Simulation summary

PBE+D3(BJ) run on WReS3Te (P3m1) finished: ΔHf = -0.4 eV atom⁻¹
MACE-MPA-0 (machine-learned potential) run on Sn3GeSe4 (Imma) finished: ΔHf = -0.4 eV atom⁻¹